First-principles data

Crystal	System	Theory	Remark	Result
α-cristobalite SiO2(101) at a hydroxyl coverage of 4.9 nm⁻² (one OH per silanol Si)	reaction O-AlMeCl* + H → O-AlCl(CH2)* + H2 (hydrogen abstraction by a radical; following O-H* + AlMe2Cl → O-AlMeCl* + CH4; the grafted Al is bonded to one O and one OH of the surface), simulation box cross-sectional area: 1.63 nm2	HSE06-D3(BJ)//r²SCAN+rVV10	not checked against measurements	Ea (from the adsorbed state) 0.27 eV; ΔE‡ relative to separated reactants 0.24 eV; reverse barrier height measured from the adsorbed product state 0.36 eV; largest energy rise from any state to any later state along the reaction coordinate, including product desorption 0.27 eV
(10-10) face of beta-Si3N4 carrying 4.5 NH2 and 4.5 NH groups per square nanometer	etch step (*N)3Si(OH) + H2O(g) → (*N)2Si(OH)2 + *NH (H2O breaking the Si-N back bond, with a neighbouring group of the surface as the proton's relay), simulation box with 1.32 nm² in-plane area	RPBE//r²SCAN+rVV10	r2SCAN+rVV10 missed its lab check on barriers	energy barrier from the adsorbed reactants to the transition state 2.77 eV; E(TS) − E(separated reactants) 2.56 eV; reverse activation energy 2.32 eV